Computed values

## RbCu2Br3 (Cmcm), neutral vacancy on the Cu sublattice (V(Cu)), 24-atom supercell, elemental reference states
DFT-PBEsol results
formation energy E_f: -0.01 eV

## Nb2VMo (F-43m)
DFT-HSE06 results
remark: doubtful: it includes the strain energy of another functional's geometry
formation energy per atom: 0.00 eV/atom

## FrLi2As(010) (Pmmn), film thickness 17.6 Å
BLYP results
surface formation energy: 0.19 J m⁻²

## Ga5AlN3As3 (P31m)
PET-OMAD-S (machine-learned potential) results
C44: 35.50 GPa
Poisson's ratio (Voigt–Reuss–Hill average): 0.348
estimated Vickers hardness (empirical correlation): 4.873 GPa
speed of sound (longitudinal, polycrystalline): 5.060 km/s
polycrystalline transverse sound velocity: 2.445 km/s
Debye temperature from elastic wave velocities: 321.6 K

## LiWF6 (Fm-3m), Br dopant on a F site (Br(F)), 1 in every 24 substituted
HISS results
electronic density of states near the Fermi level (within about 0.4 eV): 0.343 states/eV per atom

## La3Ir8In (Cm), Au dopant on an Ir site (Au(Ir)) (site 2 of 4), 1 in every 24 substituted
DFT-r2SCAN results
ΔE_sub: -0.26 eV

## KLi2Sb (Pmmn)
DFT-HSE06 results
formation energy per atom: -0.65 eV/atom

## AuBi2Sb(10-10) (R-3m), film thickness 3.7 Å
r2SCAN+D4+SOC results
workfunction: 4.40 eV

## Cd5Hg7S12 (Pm)
WC results
remark: doubtful: it includes the strain energy of another functional's geometry
energy relative to the composition-weighted average of CdS and HgS in their R3m forms: 2.432 meV per atom

## Ba2In2O5 (Ima2), Pb substituting for In (6-fold site), 1 in 8
DFT-r2SCAN results
remark: doubtful
net magnetic moment of the simulation cell (spin only): 0.111 μ_B
largest single-site spin moment (m_max): 0.021 μ_B

## NbSeI(110) (F-43m), film thickness 9.4 Å
DFT-PBEsol results
electronic density of states near the Fermi level (within about 0.2 eV): 0.643 states/eV per atom

## InSn2, (001) slab, around 7 Å in thickness
sX-LDA results
remark: doubtful
electronic density of states near the Fermi level (within about 0.2 eV): 0.669 states/eV per atom

## Nb5W3 (P4/mmm)
DFT-r2SCAN results
a: 3.239 Å
cell parameter along the c axis: 13.04 Å
theoretical density: 12.33 g/cm^3
mean nearest-neighbor separation: 2.786 Å
min. internuclear distance: 2.777 Å

## InGa2AsSb2 (Cm)
DFT-r2SCAN results
min. internuclear distance: 2.461 Å

## Sr2Rh4NiSb3 (C222), Pt substituting for Rh (site 2 of 3), 1 in 12
DFT-r2SCAN results
a: 6.267 Å
unit-cell parameter b: 6.226 Å
cell parameter along the c axis: 10.71 Å
average bond length at the dopant site (4 nearest neighbors): 2.679 Å
relative variation of the volume per atom: 0.504 %

## Be2SeTe (I-42d), P substituting for Te, 1 in 16
DFT-r2SCAN results
ΔE_sub: 1.31 eV

## AgFe2GaTe4 (I-42m), Rh dopant on a Fe site (Rh(Fe)), 1 in every 8 substituted
DFT-r2SCAN results
remark: doubtful: the moment doesn't fit the electron count, so bands are partly filled on this k-mesh
net magnetic moment of the simulation cell (spin only): 1.105 μ_B
largest single-site spin moment (m_max): 3.355 μ_B

## RbGaPH (P3m1), (11-20) surface, 7.9 Å film
r2SCAN+D3(BJ) results
calculated direct gap Eg,dir: 1.934 eV

## MgGeNb2O8 (Cm), Mo dopant on a Nb site (Mo(Nb)) (site 2 of 2), 1 in every 8 substituted
DFT-PBEsol results
remark: doubtful: two programs disagree under PBEsol
largest single-site spin moment (m_max): 0.439 μ_B

## SnGe3O8 (Cmmm)
HSE06@PBE results
calculated maximum gap around the Fermi energy: 3.109 eV
calculated energy gap between occupied and unoccupied states: 3.109 eV

## ZrInSeS(11-20) (R3m), film thickness 3.6 Å
DFT-HSE06 results
calculated band gap: 0.00 eV

## Hf3NbAl2C2 (P3m1), neutral C-on-Al antisite defect (C(Al)) (next to 6 Al and 6 Hf), 32-atom supercell, elemental reference states
DFT-HSE06 results
remark: doubtful: it includes the strain energy of another functional's geometry
formation energy E_f: 3.79 eV

## GaAl2PAs2(001) (Immm), film thickness 22.7 Å
DFT (LDA) results
electronic density of states near the Fermi level (within about 0.2 eV): 0.414 states/eV per atom

## Ga7N4P3 (Cm), C dopant on a N site (C(N)) (site 2 of 4), 1 in every 12 substituted
DFT-HSE06 results
remark: doubtful: the cell isn't fully relaxed
calculated energy gap between occupied and unoccupied states: 0.000 eV